At the AM05 level, FePt3B2 [Fmm2] (on the lattice of FeNi3B2) shows a net magnetic moment μ of 0.05 μ_B/atom.

According to vdW-DF-C09, NiPd₂ [I4/mmm, tetragonal] has a N(E) within ~0.2 eV of E_F of 1.544 states/eV per atom, an average Fermi velocity of 2.752 10⁵ m/s, a spin polarisation in the vicinity of the Fermi level of -72.20 % and a largest on-site spin moment of 0.869 μB.

At the EAM (force field) level, Ag₂Cu₃Ni [P3̄m1, trigonal] (-1% uniaxial deformation along [0001]) shows a volume of 13.9 A^3/atom.

At the HSE06 level, TiSi2-type titanium digermanide (under uniaxial strain of -1.5% in the [001] direction, other dimensions fixed) shows a N(E) within ~0.2 eV of E_F of 0.258 states/eV per atom, an elastic strain energy of 3.562 meV per atom and an applied uniaxial stress (σ > 0 for tension) of -5.295 GPa.